{"formula": "gas-phase dissociation BH2(OiPr) → BH2 + OiPr", "xc": "CCSD(T)//ωB97X-D3(BJ)", "remark": "not checked against measurements", "bond strength (BDE, 0 K) [eV]": 6.11}
{"formula": "gas-phase fragmentation of Ru(PH3) into atomic ruthenium and PH3", "xc": "ωB97M-V//ωB97X-D3(BJ)", "remark": "not checked against measurements; a species has a lower, rearranged form; an atom's spin-orbit lowering may be too small", "bond strength (BDE, 0 K) [eV]": 1.26}